* Ba6Sc2Ga4O15 (Cc): DFT (r2SCAN) clamped-ion permittivity ε∞ computed with the r2SCAN functional 3.91